Te(tBu)2 adsorbed on α-cristobalite SiO2(101) with 4.9 single silanols per nm² (molecular adsorption, coverage 0.61 nm⁻²) was studied in HSE06-D3//r2SCAN+rVV10 (remark: the same calculation in r2SCAN+rVV10 missed its lab check), where its E_slab+ads − E_slab − E_ads,free equals -0.97 eV. Within optB88-vdW//rev-vdW-DF2, RhCl3 adsorbed on Rh(211) (remark: the same calculation in rev-vdW-DF2 missed its lab check; some starts fell apart, so it may be short-lived) is found to have a chemisorption or physisorption energy (negative if bound) of -6.12 eV and a ΔEf (vs. Rh(s), HCl(g), H2(g)) of -3.67 eV. HCl on GaN(0001) terminated by a 3:1 mix of OH and H2O on the top Ga atoms (molecular adsorption, coverage 0.95 nm⁻²) was studied in r2SCAN+rVV10 (remark: not checked against measurements; the slab has an unscreened polarization field; the surface is metastable, as it has a lower form; at best metastable, as a reacted form is lower in r2SCAN+rVV10), where its E_slab+ads − E_slab − E_ads,free equals -0.47 eV. N* on clean TiN(100) (adsorbate density 0.86 nm^-2) was studied in RPBE (remark: the same calculation in r2SCAN+rVV10 missed its lab check; a bond of the surface opens), where its E_slab+ads − E_slab − E_ads,free equals -3.77 eV and its adsorption energy using one-half the total energy of free N2 as the zero equals 1.30 eV. adsorbed MoOCl4 on a fluorinated monoclinic HfO2 (-111) surface carrying 18.3 F atoms per nm² (molecular adsorption, coverage 0.76 nm⁻²) was studied in RPA+rSE@PBEsol//r2SCAN+rVV10 (remark: not checked against measurements; the surface is metastable, as it has a lower form), where its E_slab+ads − E_slab − E_ads,free equals -0.76 eV. Within r2SCAN+rVV10//rev-vdW-DF2, cyclo-CH(CH2CH3)CH2CH2CH2CH2 adsorbed on Ir(211) (remark: the same calculation in rev-vdW-DF2 missed its lab check) is found to have a chemisorption or physisorption energy (negative if bound) of -1.25 eV and a reaction energy of formation from gaseous CH4 and gaseous H2 of 4.02 eV. Within HSE06-D3//r2SCAN+rVV10, HfCp2Cl2 adsorbed on amorphous Si3N4 with 4.3 NH2 and 4.3 NH per nm² (molecular adsorption, coverage 0.86 nm⁻²) (remark: not checked against measurements; one small patch, and a learned potential made the glass; the surface is metastable, as it has a lower form) is found to have an E_slab+ads − E_slab − E_ads,free of -1.11 eV. iPrOH adsorbed on bare monoclinic ZrO2(-111) (molecular adsorption, coverage 0.75 nm⁻²) was studied in HSE06-D3//r2SCAN+rVV10, where its E_slab+ads − E_slab − E_ads,free equals -1.57 eV. Within vdW-DF2, AlMe2Cl on clean Ta(110) (molecular adsorption, coverage 0.81 nm⁻²) (remark: the same calculation in r2SCAN+rVV10 missed its lab check; counts from the monomer, though the vapour can be largely dimers; at best metastable, as a reacted form is lower in r2SCAN+rVV10) is found to have an E_slab+ads − E_slab − E_ads,free of -1.21 eV. Within optB88-vdW//rev-vdW-DF2, CH3CH(CH3)CH3 bound to the (001) face of β-Mo2N terminated by both molybdenum and nitrogen (remark: the same calculation in rev-vdW-DF2 missed its lab check) is found to have a chemisorption or physisorption energy (negative if bound) of -0.63 eV and a reaction energy of formation from gaseous CH4 and gaseous H2 of 1.27 eV. Within RPBE//rev-vdW-DF2, RuCp2 adsorbed on Ru(0001) precovered with 7.5 H per nm² (1.59 nm² cell) (remark: the same calculation in rev-vdW-DF2 missed its lab check on clean surfaces) is found to have a chemisorption or physisorption energy (negative if bound) of 0.62 eV and a ΔΔE_ads vs. clean surface (positive = weaker binding) of 0.12 eV. Within rev-vdW-DF2//r2SCAN+rVV10, Hf(NEtMe)4 adsorbed on bare Si(100), with buckled dimers (p(2×2)) (molecular adsorption, coverage 0.42 nm⁻²) (remark: the same calculation in r2SCAN+rVV10 missed its lab check) is found to have an E_slab+ads − E_slab − E_ads,free of -3.70 eV. Within rev-vdW-DF2//r2SCAN+rVV10, SiCl4 adsorbed on bare NiO(100) (coverage 0.73 per nm², intact) (remark: not checked against measurements; no Hubbard U) is found to have an E_slab+ads − E_slab − E_ads,free of -1.63 eV. O3 adsorbed on fluorinated anatase TiO2(101), with 5.2 terminal F and 5.2 bridging F per nm² (coverage 0.86 per nm², intact) was studied in HSE06-D3//r2SCAN+rVV10 (remark: not checked against measurements), where its E_slab+ads − E_slab − E_ads,free equals -0.17 eV. Within r2SCAN+rVV10, Hf(NMe2)4 adsorbed on a free monolayer of WS2 (molecular adsorption, coverage 0.72 nm⁻²) (remark: not checked against measurements) is found to have an E_slab+ads − E_slab − E_ads,free of -0.72 eV. C2H5-precovered Mo(110) (3.6 C2H5 per nm²) with adsorbed Zn(C2H5)2 (surface cell area 1.12 nm²) was studied in RPBE//rev-vdW-DF2 (remark: the same calculation in rev-vdW-DF2 missed its lab check on clean surfaces; the layer rearranges into a higher form than its reference, and a lower one may exist; an adsorbed state may be short-lived), where its chemisorption or physisorption energy (negative if bound) equals 0.56 eV. Within HSE06-D3//r2SCAN+rVV10, an adsorbed N atom on Ge(100)-2×1 with each dimer capped by one OH and one H and all OH groups along one side of the row (adsorbate density 0.78 nm^-2) (remark: not checked against measurements; the gap nearly closes, so it's sensitive to the cell and method; at best metastable, as a reacted form is lower in r2SCAN+rVV10; a bond of the surface opens) is found to have an E_slab+ads − E_slab − E_ads,free of -3.38 eV and an adsorption energy using one-half the total energy of free N2 as the zero of 1.53 eV. CH3F adsorbed on Ni/Si-terminated NiSi(010) (axes b < a < c) was studied in rev-vdW-DF2 (remark: this method missed its lab check), where its chemisorption or physisorption energy (negative if bound) equals -0.20 eV and its energy of formation from CH4(g), HF(g) and H2(g) equals 0.91 eV. SiH3Cl adsorbed on Cu(111) was studied in RPBE//rev-vdW-DF2 (remark: the same calculation in rev-vdW-DF2 missed its lab check), where its chemisorption or physisorption energy (negative if bound) equals 0.43 eV and its energy of formation from SiH4(g), HCl(g) and H2(g) equals -0.25 eV. CO adsorbed on amorphous Si2N2O with 1.7 NH2, 3.4 OH and 3.4 NH per nm² (coverage 0.85 per nm², intact) was studied in r2SCAN+rVV10 (remark: not checked against measurements; one small patch, and a learned potential made the glass; the surface is metastable, as it has a lower form; at best metastable, as a reacted form is lower in r2SCAN+rVV10), where its E_slab+ads − E_slab − E_ads,free equals -0.24 eV. CuI adsorbate on the aluminum-terminated (001) face of θ-CuAl2 was studied in RPBE//rev-vdW-DF2 (remark: the same calculation in rev-vdW-DF2 missed its lab check), where its chemisorption or physisorption energy (negative if bound) equals -2.55 eV and its ΔEf (vs. Cu(s), HI(g), H2(g)) equals -1.37 eV. Within RPBE//rev-vdW-DF2, SiH3I adsorbed on Si-terminated HfSi(210) (axes b < c < a) (remark: the same calculation in rev-vdW-DF2 missed its lab check; some starts fell apart, so it may be short-lived) is found to have a chemisorption or physisorption energy (negative if bound) of -0.97 eV and an energy of formation from SiH4(g), HI(g) and H2(g) of -1.58 eV. O2 adsorbed on hydroxylated α-Al2O3(0001), with 15.3 bridging OH per nm² (coverage 0.73 per nm², intact) was studied in HSE06-D3//r2SCAN+rVV10 (remark: not checked against measurements), where its E_slab+ads − E_slab − E_ads,free equals -0.12 eV. Within optB88-vdW//rev-vdW-DF2, SiH3Cl on the Si-terminated (111) surface of NiSi2 (remark: the same calculation in rev-vdW-DF2 missed its lab check) is found to have a chemisorption or physisorption energy (negative if bound) of -0.36 eV and an energy of formation from SiH4(g), HCl(g) and H2(g) of -1.15 eV. Within RPBE//rev-vdW-DF2, Al(N(CH3)2)3 adsorbed on Al-terminated γ-TiAl(110) (remark: the same calculation in rev-vdW-DF2 missed its lab check) is found to have a chemisorption or physisorption energy (negative if bound) of -1.03 eV and a ΔE_form (ref. Al(s), CH4(g), NH3(g), H2(g)) of 5.42 eV. Within RPBE-D3//r2SCAN+rVV10, the H2 + clean bixbyite Y2O3(111) system (molecular adsorption, coverage 0.52 nm⁻²) is found to have an E_slab+ads − E_slab − E_ads,free of -0.15 eV. PH3 adsorbed at a hydroxylated wurtzite ZnO(0001) surface bearing 5.6 OH in bridging sites per nm² (molecular adsorption, coverage 0.92 nm⁻²) was studied in HSE06-D3//r2SCAN+rVV10 (remark: not checked against measurements; the slab has an unscreened polarization field; a bond of the surface opens), where its E_slab+ads − E_slab − E_ads,free equals -0.54 eV. Within HSE06-D3//r2SCAN+rVV10, MoO2Cl2 adsorbed on bare MgO(100) (coverage 0.71 per nm², intact) (remark: not checked against measurements; a bond of the surface opens) is found to have an E_slab+ads − E_slab − E_ads,free of -2.01 eV. Within rev-vdW-DF2//r2SCAN+rVV10, SiH4-adsorbed slab of hydroxylated β-Ga2O3(010) with 5.8 terminal OH and 5.8 bridging OH per nm² (molecular adsorption, coverage 0.73 nm⁻²) (remark: not checked against measurements) is found to have an E_slab+ads − E_slab − E_ads,free of -0.26 eV. XeF2 on an unsupported h-BN monolayer (molecular adsorption, coverage 0.74 nm⁻²) was studied in ωB97M-V//r2SCAN+rVV10 (remark: not checked against measurements; at best metastable, as a reacted form is lower in r2SCAN+rVV10), where its E_slab+ads − E_slab − E_ads,free equals -0.29 eV. Within r2SCAN+rVV10, MeOH adsorbed on bare θ-TaN(0001), ending in Ta (molecular adsorption, coverage 1.12 nm⁻²) (remark: this method missed its lab check; the surface is metastable, as it has a lower form; at best metastable, as a reacted form is lower in r2SCAN+rVV10) is found to have an E_slab+ads − E_slab − E_ads,free of -1.12 eV. Within rev-vdW-DF2, C2H6 adsorbed on Si-terminated MnP-type RhSi(011) (axes b < a < c) (remark: this method missed its lab check) is found to have a chemisorption or physisorption energy (negative if bound) of -0.26 eV and a reaction energy of formation from gaseous CH4 and gaseous H2 of 0.45 eV.